Calculated properties

Within HSE06, rhombohedral CsRbSn2O3 (space group R-3m) (at a pressure of 6 GPa) is found to have a calculated min. direct gap of 1.227 eV.
tetragonal ordered In0.25Ga0.25Al0.5N (space group I-4) (+3% (001) biaxial strain, out-of-plane dimension fixed) was studied in CHGNet 0.3.0 (machine-learned potential) (remark: without LO-TO splitting), where its maximum zone-center phonon frequency (no LO-TO splitting) equals 562 1/cm.
rhombohedral In6GaNAs6 (space group R3m) was studied in PBEsol, where its average DOS within approximately ±0.4 eV of the Fermi level equals 0.111 states/eV per atom.
hexagonal ordered Mg0.5Zn1.5Ag (space group P6/mmm) was studied in mBEEF, where its volume per atom equals 17 Å³/atom.
monoclinic ordered SnS0.25Se0.5Te0.25 (space group C2/m) was studied in PBEsol (remark: without LO-TO splitting), where its maximum zone-center phonon frequency (no LO-TO splitting) equals 169 1/cm.
Hf5Ga2C3 (space group R-3m) (at 12 GPa) was studied in PET-OMAD-S (machine-learned potential), where its volume per atom equals 14 Å³/atom.
cubic ordered Mg1.75Zn0.25Si (space group P-43m) was studied in PBEsol, where its E_f equals -0.1 eV per atom.
Within PBEsol, orthorhombic Sr2MgSe3 (space group Immm) is found to have a maximum phonon frequency at Γ (simulation cell) of 219.1 1/cm.
monoclinic ordered Cs0.25Rb0.25K0.5I (space group P2/m) was studied in B1WC, where its calculated min. direct gap equals 4.844 eV.
monoclinic lead sesquioxide (space group P21/c) was studied in r2SCAN, where its ε∞ (isotropic average) equals 6.519 and its directionally averaged long-wavelength refractive index equals 2.553.
Within r2SCAN, B20 PtAl (biaxially strained by +0.8% in the (111) plane) is found to have a frequency of the lowest Γ-point optical mode (negative values denote imaginary frequencies) of 95.40 1/cm.
Within BEEF-vdW, trigonal Ta5WCN5 (space group P3m1) is found to have an average DOS within approximately ±0.4 eV of the Fermi level of 0.233 states/eV per atom.
Within PBEsol, monoclinic aluminum niobate (space group C2/m) (-1.5% [010] uniaxial strain) (remark: without LO-TO splitting) is found to have a maximum zone-center phonon frequency (no LO-TO splitting) of 921 1/cm.
trigonal silver dicyanamide (AgC2N3) (+2% [1-100] uniaxial strain) was studied in LC-ωPBE+SOC, where its calculated band gap equals 9.6 eV.
tetragonal ZnIn2 (space group I4/mcm) was studied in vdW-DF-cx, where its volume per atom equals 22 Å³/atom.
Ba4BiCl5 (space group Immm) was studied in HSE06, where its calculated min. direct gap equals 1.762 eV and its hole effective mass mh* harmonically averaged over directions equals 0.583 m_0.
Within MACE-MPA-0 (machine-learned potential), TaNb4Mo (space group Cmmm) is found to have a volume per atom of 18 Å³/atom.
TaSnSe2 (space group P-6m2) was studied in r²SCAN+SOC, where its volume per atom equals 24 Å³/atom.
tetragonal CdSiN2 (space group I-42d) (at a pressure of 20 GPa) was studied in r2SCAN, where its frequency of the lowest Γ-point optical mode (negative values denote imaginary frequencies) equals 135.1 1/cm, its ε∞ (isotropic average) equals 5.149 and its directionally averaged long-wavelength refractive index equals 2.269.
orthorhombic HfTaNi4Si4 (space group Cmmm) (at a pressure of 20 GPa) was studied in r2SCAN, where its maximum first-shell Ta–neighbour separation r_max equals 2.977 angstrom and its volume strain εV equals -7.934 %.
Within PBEsol, tetragonal Pt6InSi (space group P4/mmm) is found to have a second-order elastic constant C33 of 336.4 GPa, a second-order elastic constant C44 of 87.53 GPa, a polycrystalline Poisson's ratio ν (Hill average) of 0.372, a vL (polycrystal) of 4.317 km s⁻¹, a polycrystalline transverse sound velocity of 1.951 km s⁻¹ and a ΘD (elastic) of 264.8 K.
Within SevenNet-l3i5 (machine-learned potential), rhombohedral Rb3TeO3F3 (space group R3) (remark: without LO-TO splitting) is found to have a maximum zone-center phonon frequency (no LO-TO splitting) of 738 1/cm.
Within MACE-MPA-0 (machine-learned potential), trigonal K3ClI2 (space group P-3m1) is found to have a second-order elastic constant C44 of 8.93 GPa, a polycrystalline Poisson's ratio ν (Hill average) of 0.277, a vL (polycrystal) of 2.832 km s⁻¹, a polycrystalline transverse sound velocity of 1.573 km s⁻¹ and a ΘD (elastic) of 151.1 K.
Within HISS, rhombohedral Pb4SnS4Se (space group R-3m) (biaxially strained by +2% in the (0001) plane) is found to have a calculated min. direct gap of 0.770 eV, an E_strained − E_unstrained of 5.715 meV/atom and an average in-plane stress (tensile positive) of 1.713 GPa.